Calculated properties

crystal & symmetry & system & method & remark & result & expt. \\
\hline
zircon-type lanthanum phosphate & - & N atom occupying an O lattice site, sublattice concentration 1/24 & PW91 & - & net spin magnetic moment per cell 1 μ_B; highest spin magnetic moment among all atomic sites 0.803 μ_B & - \\
Sc$_2$Ge$_2$S$_5$ & P$\bar{3}$m1 & - & r2SCAN+rVV10 & - & ΔE$_f$ -1.30 eV/atom & - \\
ordered Si$_{0.75}$Ge$_{0.25}$O$_2$ & P2 & - & PBEsol+D3(BJ) & doubtful: it includes the strain energy of another functional's geometry & alloy formation enthalpy from the Pbcn parent compounds GeO$_2$ and SiO$_2$ 13.14 meV atom⁻¹ & - \\
LaLi$_4$Rb & P6/mmm & - & PBEsol & - & atomic volume 35.1 Å³ per atom & - \\
B1 aluminum arsenide & - & - & GFN1-xTB (tight binding) & - & G$_{VRH}$ 30.60 GPa; modulus of elasticity (Hill average) 82.62 GPa; elastic tensor component C$_{11}$ 198.3 GPa; elastic tensor component C$_{12}$ 38.39 GPa; elastic tensor component C$_{44}$ 13.96 GPa & AlAs (F-43m): shear modulus = 44 GPa, Young's modulus = 116 GPa \\
Al$_2$NP(11$\bar{2}$0) slab & R3m & 8.6 Å slab & PBE & - & conduction band minimum below the vacuum level 4.29 eV & - \\
AlCo$_4$Ti & F$\bar{4}$3m & Pb atom occupying an Al lattice site, sublattice concentration 1/4 & r2SCAN & doubtful & net spin magnetic moment per cell 19.79 μ_B & - \\
CuSb2GaSe5 & P3m1 & sheet, 1 layer & LDA & doubtful & work function φ 4.88 eV & - \\
Ni2AuIn2 & P3m1 & (11-20) surface, 4.3 Å film & PBEsol & - & N(E) within ~0.2 eV of E$_F$ 0.670 states/eV per atom & - \\
sudovikovite (platinum diselenide) & - & sheet, 4-layer slab & LDA & doubtful & N(E) within ~0.2 eV of E$_F$ 0.184 states/eV per atom & - \\
Hf4Se5S3 & - & sheet & HSE06 & - & computed band gap 1.23 eV & - \\
RbAgF3 & Pm-3m & neutral Ag vacancy, 35-atom cell, from the pure elements & LDA & - & energy of formation 1.62 eV & - \\